DFT results

Calculations on a Si vacancy near the interface of a HfO₂/SiO₂ stack on Si(110) (4.4 Å into the Si from interface 1, the upper (110) face of Si against SiO2, at a site bonded to 4 Si) with HISS (remark: one site in one model; one charge is only metastable; a nearby site is lower; a lower state of another sort isn't counted; the same calculation in HSE06 missed its lab check) yield an ε(+2/+1) − E_VBM, Si of -0.07 eV.